metathesis reaction W(CH3)Cl4 + Al(CH3)3 → W(CH3)2Cl3 + Al(CH3)2Cl in the gas phase by PW6B95-D3(BJ)//ωB97X-D3(BJ) (remark: not checked against measurements; strong spin-orbit coupling is left out) => reaction enthalpy at 298 K -66.7 kJ/mol
the gas-phase abstraction Al(CH3)3 + O → Al(CH2)(CH3)2 + OH by PW6B95-D3(BJ)//ωB97X-D3(BJ) => reaction enthalpy at 298 K -17.0 kJ/mol
gas-phase oxidative addition of CH4 to Co(CO)3 to form CoH(CH3)(CO)3 by ωB97M-V//ωB97X-D3(BJ) (remark: this method missed its lab check on transition metals' reaction enthalpies; a species has a lower, rearranged form) => reaction enthalpy at 298 K 76.9 kJ/mol, Gibbs energy of reaction at 100 °C and 1 bar 122.7 kJ/mol, Gibbs energy of reaction at 200 °C and 1 bar 134.9 kJ/mol, Gibbs energy of reaction at 300 °C and 1 bar 146.7 kJ/mol, Gibbs energy of reaction at 400 °C and 1 bar 158.3 kJ/mol
gas-phase oxidative addition Cu(acac) + N2H4 → Cu(acac)(NH2)2, acac: acetylacetonate by ωB97M-V//ωB97X-D3(BJ) (remark: this method missed its lab check on transition metals' reaction enthalpies) => reaction enthalpy at 298 K -23.6 kJ/mol, Gibbs energy of reaction at 100 °C and 1 bar 40.1 kJ/mol, Gibbs energy of reaction at 200 °C and 1 bar 57.0 kJ/mol, Gibbs energy of reaction at 300 °C and 1 bar 73.6 kJ/mol, Gibbs energy of reaction at 400 °C and 1 bar 89.9 kJ/mol
metathesis reaction HfH2I2 + AlH3 → HfH3I + AlH2I in the gas phase by PBE0-D3(BJ)//ωB97X-D3(BJ) (remark: not checked against measurements) => reaction enthalpy at 298 K 50.5 kJ/mol
gas-phase formation of B(OCH3)3 and HCl from BCl(OCH3)2 and CH3OH by protonolysis by r2SCAN-D4//ωB97X-D3(BJ) => reaction enthalpy at 298 K -42.9 kJ/mol
gas-phase protolysis Ti(N(CH3)2)4 + (CH3)2NNH2 → Ti(CH3N(CH3)NH)(N(CH3)2)3 + HN(CH3)2 by ωB97M-V//ωB97X-D3(BJ) (remark: this method missed its lab check on transition metals' reaction enthalpies) => reaction enthalpy at 298 K -24.8 kJ/mol, Gibbs energy of reaction at 100 °C and 1 bar -20.2 kJ/mol, Gibbs energy of reaction at 200 °C and 1 bar -19.5 kJ/mol, Gibbs energy of reaction at 300 °C and 1 bar -18.8 kJ/mol, Gibbs energy of reaction at 400 °C and 1 bar -18.2 kJ/mol
gas-phase protolysis W((CH3)3CN)2(N(CH3)2)2 + CH3OH → W((CH3)3CN)2(N(CH3)2)(CH3O) + HN(CH3)2 by r2SCAN-D4//ωB97X-D3(BJ) (remark: the same calculation in ωB97M-V missed its lab check on transition metals' reaction enthalpies) => reaction enthalpy at 298 K -29.2 kJ/mol
gas-phase protolytic ligand exchange between Co(CH2CHCH2)(CO)3 and (CH3)2NNH2 forming Co(CH3N(CH3)NH)(CO)3 and CH3CHCH2 by PBE0-D3(BJ)//ωB97X-D3(BJ) (remark: the same calculation in ωB97M-V missed its lab check on transition metals' reaction enthalpies) => reaction enthalpy at 298 K 24.0 kJ/mol
the gas-phase ligand exchange Nb(CH3)3Cl2 + Zn(C2H5)2 → Nb(C2H5)(CH3)3Cl + Zn(C2H5)Cl by PW6B95-D3(BJ)//ωB97X-D3(BJ) (remark: not checked against measurements) => reaction enthalpy at 298 K 14.8 kJ/mol
gas-phase protolysis RuCp2 + PH3 → Ru(PH2)Cp + CpH by ωB97M-V//ωB97X-D3(BJ) (remark: this method missed its lab check on transition metals' reaction enthalpies) => reaction enthalpy at 298 K 254.1 kJ/mol, Gibbs energy of reaction at 100 °C and 1 bar 232.0 kJ/mol, Gibbs energy of reaction at 200 °C and 1 bar 226.2 kJ/mol, Gibbs energy of reaction at 300 °C and 1 bar 220.3 kJ/mol, Gibbs energy of reaction at 400 °C and 1 bar 214.4 kJ/mol
formation of RuH(PF3)4 and NH3 from RuH2(PF3)4 and NH2 via gas-phase abstraction by ωB97M-V//ωB97X-D3(BJ) (remark: this method missed its lab check on transition metals' reaction enthalpies) => reaction enthalpy at 298 K -121.8 kJ/mol, Gibbs energy of reaction at 100 °C and 1 bar -122.6 kJ/mol, Gibbs energy of reaction at 200 °C and 1 bar -122.6 kJ/mol, Gibbs energy of reaction at 300 °C and 1 bar -122.5 kJ/mol, Gibbs energy of reaction at 400 °C and 1 bar -122.3 kJ/mol
gas-phase formation of Nb(CH3O)4F and HF from Nb(CH3O)3F2 and CH3OH by protonolysis by ωB97M-V//ωB97X-D3(BJ) (remark: this method missed its lab check on transition metals' reaction enthalpies) => reaction enthalpy at 298 K 30.0 kJ/mol, Gibbs energy of reaction at 100 °C and 1 bar 36.5 kJ/mol, Gibbs energy of reaction at 200 °C and 1 bar 38.8 kJ/mol, Gibbs energy of reaction at 300 °C and 1 bar 41.0 kJ/mol, Gibbs energy of reaction at 400 °C and 1 bar 43.1 kJ/mol
the gas-phase protolysis Rh(CH2CHCH2)3 + CH3CH2OH → Rh(CH2CHCH2)2(CH3CH2O) + CH3CHCH2 by PW6B95-D3(BJ)//ωB97X-D3(BJ) (remark: the same calculation in ωB97M-V missed its lab check on transition metals' reaction enthalpies) => reaction enthalpy at 298 K 55.3 kJ/mol
gas-phase reaction CH3C(CH3)NCHCH2 → CH3C(CH2)NCHCH2 + H by PBE0-D3(BJ) (remark: not checked against measurements) => reaction enthalpy at 298 K 340.1 kJ/mol, reaction entropy at 298 K and 1 bar 105 J/(mol K)
gas-phase formation of Hf(OH)3F and HF from Hf(OH)2F2 and H2O by protonolysis by PBE0-D3(BJ)//ωB97X-D3(BJ) (remark: the same calculation in ωB97M-V missed its lab check on transition metals' reaction enthalpies) => reaction enthalpy at 298 K 51.1 kJ/mol
gas-phase oxidative addition TaHCp2 + Cl2 → TaHCp2Cl2 by ωB97M-V//ωB97X-D3(BJ) (remark: this method missed its lab check on transition metals' reaction enthalpies; strong spin-orbit coupling is left out) => reaction enthalpy at 298 K -449.0 kJ/mol, Gibbs energy of reaction at 100 °C and 1 bar -387.7 kJ/mol, Gibbs energy of reaction at 200 °C and 1 bar -371.1 kJ/mol, Gibbs energy of reaction at 300 °C and 1 bar -354.5 kJ/mol, Gibbs energy of reaction at 400 °C and 1 bar -338.0 kJ/mol
the gas-phase protolysis VCl4 + H2O2 → V(OOH)Cl3 + HCl by ωB97M-V//ωB97X-D3(BJ) (remark: this method missed its lab check on transition metals' reaction enthalpies) => reaction enthalpy at 298 K -22.0 kJ/mol, Gibbs energy of reaction at 100 °C and 1 bar -19.3 kJ/mol, Gibbs energy of reaction at 200 °C and 1 bar -18.9 kJ/mol, Gibbs energy of reaction at 300 °C and 1 bar -18.8 kJ/mol, Gibbs energy of reaction at 400 °C and 1 bar -18.8 kJ/mol
gas-phase formation of In(OH)2Cl and HCl from In(OH)Cl2 and H2O by protonolysis by r2SCAN-D4//ωB97X-D3(BJ) => reaction enthalpy at 298 K 77.6 kJ/mol
gas-phase protolysis ScCp2Cl + N2H4 → Sc(NH2NH)CpCl + CpH by r2SCAN-D4//ωB97X-D3(BJ) (remark: the same calculation in ωB97M-V missed its lab check on transition metals' reaction enthalpies) => reaction enthalpy at 298 K 47.5 kJ/mol
gas-phase ligand-transfer reaction leading from TaBr5 + Al(N(CH3)2)3 to Ta(N(CH3)2)Br4 + Al(N(CH3)2)2Br by PW6B95-D3(BJ)//ωB97X-D3(BJ) (remark: not checked against measurements) => reaction enthalpy at 298 K -77.6 kJ/mol
metathesis reaction RhHF5 + AlH3 → RhH2F4 + AlH2F in the gas phase by PBE0-D3(BJ)//ωB97X-D3(BJ) (remark: not checked against measurements; a species has a lower, rearranged form; a species is a high-lying quartet, not what would really form) => reaction enthalpy at 298 K -247.1 kJ/mol
gas-phase protolytic ligand exchange between IrCl3 and (CH3)3CNH2 forming Ir((CH3)3CNH)Cl2 and HCl by r2SCAN-D4//ωB97X-D3(BJ) (remark: the same calculation in ωB97M-V missed its lab check on transition metals' reaction enthalpies; strong spin-orbit coupling is left out) => reaction enthalpy at 298 K -44.2 kJ/mol
gas-phase abstraction Rh(Me-amd)(CO)2 + O → Rh(CH3NC(CH2)NCH3)(CO)2 + OH, Me-amd: N,N'-dimethylacetamidinate by PW6B95-D3(BJ)//ωB97X-D3(BJ) (remark: the same calculation in ωB97M-V missed its lab check on transition metals' reaction enthalpies) => reaction enthalpy at 298 K -29.6 kJ/mol